[TASK] dangling bond on a Ga atom back-bonded to two As and one O, near the interface between Al2O3 and In0.5Ga0.5As(001) terminated by cations, 0.4 Å into the In0.5Ga0.5As from interface 1, the upper cation-terminated (001) face of In0.5Ga0.5As against Al2O3 (remark: one site in one model; one charge is only metastable; the same calculation in HSE06 failed its lab check on Si and SiC): defect transition level (0/-1) above E_V of In0.5Ga0.5As = 0.98 eV